Simulation summary

Compound, Symmetry, System, Method, Remark, Result
amorphous In2O3, -, "O atom (bonded to 4 In; 3.23 Å from the defect) at two interstitial H from a split H2 (charge 0; as one H on metal and a hydroxyl; the metals nearest to either H are In at 1.7 Å, In at 2.7 Å, In at 2.8 Å, In at 2.9 Å and In at 3.2 Å)", LAK on r2SCAN geometries, such values missed their lab check; a learned potential made the glass; includes a lasting rearrangement of the glass, quadrupole coupling C_Q of ¹⁷O -2.30 MHz
alpha-quartz silicon dioxide, P3221, "substitutional S impurity at the O site complexed with a substitutional Sn impurity at the Si site (S_{O}–Sn_{Si}), μ_tot(q = +2) = 0 μB, μ_tot(q = +1) = 1 μB, q = +2 in a metastable atomic configuration", HISS, it has rearranged away from the named sites; one charge is never the lowest (negative U); a lower electronic state was found; one vibration describes it poorly; such values missed their lab check, "Huang Rhys factor (charge +2, from the geometry of charge +1) 89; effective phonon energy (charge +2, along the +2/+1 configuration coordinate) 29 meV; Huang Rhys factor (charge +1, from the geometry of charge +2) 190; effective phonon energy (charge +1, along the +2/+1 configuration coordinate) 19 meV"
Cl-covered Si(001)-2×1, -, "reaction SiH4(g) + Cl* → SiH3* + HCl(g) (exchange with a surface group; the two bonds swap partners) at a surface Ge atom next to Si, 2.36 nm² cell", rev-vdW-DF2//r2SCAN+rVV10, not checked against measurements; a higher saddle may lie on the way; other bonds change too; the saddle covers only a later part of the step; the saddle covers only part of the step, reverse barrier (from the adsorbed products) 1.00 eV
amorphous indium gallium zinc oxide with an atomic ratio of In:Ga:Zn = 2:1:3, -, "Zn atom (bonded to 4 O; 3.84 Å from the defect) at an O vacancy holding one H (charge -1; as H on metal; the missing O was bonded to 2 In and 2 Zn; nearest metals Zn at 1.7 Å, In at 1.8 Å, Zn at 2.0 Å, In at 2.4 Å and In at 3.5 Å)", HSE06 on r2SCAN geometries, "such values missed their lab check; a learned potential made the glass; it may ionize in a larger cell; metals trap two of the electrons, and in HSE06 such forms are almost never as stable as charge +1", quadrupole coupling C_Q of ⁶⁷Zn 16.2 MHz
"hydroxylated monoclinic HfO2(001), with 7.6 bridging OH per nm²", -, "band of the antisymmetric Hf-O stretch of O bonded to three Hf (mixed with the bend of OH bonded to two Hf; the highest in wavenumber of 3 such; one mode per cell) at the reacting site after the step O-H* + O-HfCl3* → (O)2HfCl2* + HCl (earlier: HfCl4 binds at O-H and loses Cl as HCl; one surface proton had also moved), 1.1 nm² cell", DFT (PBEsol), such values missed their lab check in r2SCAN+rVV10; the product may have lower forms, harmonic wavenumber 733 cm-1
parallel-plate capacitor of wurtzite-type AlN(0001) with both Pt(111) plates grounded, -, "8 cation planes thick, fcc Pt strained to fit the film, single domain, with 1/3 O added for each outermost cation at its top interface, polarized toward the top interface", LDA on r2SCAN+rVV10 geometries, not checked against measurements; an electrode reconstructed; an interface reacted; an electrode reconstructed in the reference capacitor; includes any change in the interface's reconstruction, "energy change from the stoichiometric interface (relative to O2 at 0 K, uncorrected) -2.00 eV per O added"
"hydroxylated monoclinic ZrO2(-111), with 2.3 terminal OH, 2.3 bridging OH and 2.3 H2O per nm²", -, "recoil ejection of H2O from the surface, COM kick to H2O along the outward normal, 1 O-Zr bond to slab, group's O at depth 0.23 Å from topmost atom, A_cell = 1.33 nm², T = 0 K", HSE06 on r2SCAN geometries, not checked against measurements, frozen-atom removal energy (to take neutral H2O far away with every atom frozen) 1.42 eV
amorphous ternary oxide containing gallium and zinc in a mole ratio of 1 to 1, -, "O atom (bonded to 2 Ga and 1 Zn; 3.49 Å from the defect) at interstitial H (charge -1; as a hydroxyl; nearest metals Zn at 2.2 Å, Zn at 2.3 Å, Ga at 2.4 Å, Ga at 2.5 Å and Zn at 2.6 Å)", LAK on r2SCAN geometries, "such values missed their lab check; a learned potential made the glass; metals trap two of the electrons; includes a lasting rearrangement of the glass; the sign means little, as η is near 1", quadrupole coupling C_Q of ¹⁷O 4.56 MHz
Al(CH3)2Cl adsorbed on Al-terminated Al3Ti(110) precovered with 10.0 Cl per nm², -, 1.4 nm² cell, optB88-vdW//rev-vdW-DF2, the same calculation in rev-vdW-DF2 missed its lab check on clean surfaces; the surface itself rearranges; the layer rearranges into a lower form than its reference; an adsorbed state may be short-lived; may include a further rebuilding of the surface, adsorption energy (negative if bound) 2.48 eV
the second intermediate in the aqueous cleavage of the Si-N bond of Si(NH2)2-NH in the ring Si(NH2)2NH(SiH2NH)3 (a cluster model of silicon nitride) by acid hydrolysis with H3O⁺, -, "3 further explicit waters, etchant at 1 mol/L, associative path; at this point: adduct", ωB97M-V/SMD//B3LYP-D4, -, Si-N Wiberg bond order (bond to the leaving group) 0.70; intrinsic atomic orbital charge on the central Si 1.71 e; intrinsic atomic orbital charge on the leaving N -1.17 e; Si-O Wiberg bond order (new bond) 0.49
one Zn atom on a free-standing 1H-MoSe2 sheet with an O impurity on one Se site of the upper surface, -, at its adsorption site for approach from above, r2SCAN+rVV10, this method missed its lab check, height above the sheet's mid-plane 3.34 Å
atomic H adsorbed on Co/Si-terminated CoSi(100) precovered with 5.1 I per nm², -, 1.17 nm² cell, rev-vdW-DF2, the search may have missed a lower arrangement of the layer, net Bader charge on the adsorbate -0.20 e; work function change on adsorption -0.05 eV; highest harmonic wavenumber of the adsorbate 1361 cm-1
hafnon (hafnium orthosilicate), -, "substitutional P impurity at the Si site complexed with a substitutional Ti impurity at the Hf site (P_{Si}–Ti_{Hf}), charge -1, spin 1, about Cs symmetry, nucleus: Hf with 8 O at 2.12 to 2.31 Å, 3.6 Å from the atom with the most spin", HSE06 hybrid DFT, hardly checked against measurements for such a metal; the isotropic part lacks core polarization, isotropic ¹⁷⁷Hf hyperfine coupling a 2.16 MHz; axial ¹⁷⁷Hf hyperfine coupling b (A∥ = a + 2b) 0.12 MHz
the reaction TiCpCl3* → TiCl3* + (Cp)* on Si/Ti-terminated Ti5Si3(0001), -, -, r2SCAN+rVV10//rev-vdW-DF2, "the same calculation in rev-vdW-DF2 missed its lab check; run without spin, with rev-vdW-DF2's change with spin added; the program warned about an electronic state; it probably has a faster way to split; the saddle is mainly another motion than the bond's breaking", activation barrier from the adsorbed reactant 1.42 eV; energy of the transition state relative to the gas-phase reactant -1.28 eV
4H-silicon carbide, -, "substitutional P impurity at the Si site complexed with a Si vacancy defect (P_{Si}–Vac_{Si}), hk configuration on Si sites, total magnetic moment 2 μ_B for q = -1 and 1 μ_B for q = -2", r2SCAN + one-dimensional multiphonon theory with HSE06 coupling, "the carrier moves to other atoms on the way, and a lower barrier may exist; such values missed their lab check badly, and real capture can be far faster", direct multiphonon capture cross-section at 300 K (electron capture at charge -1) 1.1e-20 cm²
hexagonal lanthana, -, "substitutional Si impurity at the La site complexed with an O vacancy defect (Si_{La}–Vac_{O}), charge +2, spin 1/2, on the O site with 6 La at a mean 2.73 Å, about Cs symmetry, nucleus: La with 6 O at 2.35 to 2.71 Å, with the most spin", r2SCAN on HSE06 geometries, the isotropic part lacks core polarization, isotropic ¹³⁹La hyperfine coupling a 281 MHz; axial ¹³⁹La hyperfine coupling b (A∥ = a + 2b) 32.0 MHz